Calculated properties

Q: What does r2SCAN+rVV10 with HSE06 band edges give for the Mg(OH)2/PtSe2 vdW heterojunction (remark: this method failed a lab check: barrier for holes)?
A: The valence band offset (PtSe2 relative to Mg(OH)2) is -0.0348 eV.

Q: What does r2SCAN+rVV10 give for face-centered cubic Al(111) deposited on cubic CdSe(110) (remark: this method failed a lab check: work of separation)?
A: The W_sep is 0.601 J/m2.

Q: What does r2SCAN+rVV10 give for Fd-3m YIr2(110) on Pnma Sb2S3(101), fit 2 (remark: this method failed a lab check: work of separation)?
A: The W_sep is 2.30 J/m2.

Task: estimate the r2SCAN+rVV10 with HSE06 band edges result for R3m Sb2TeSe2(0001) on Fd-3m Ge(111).
Answer: valence band offset (Sb2TeSe2 relative to Ge) -0.336 eV and conduction band offset (Sb2TeSe2 relative to Ge) -0.504 eV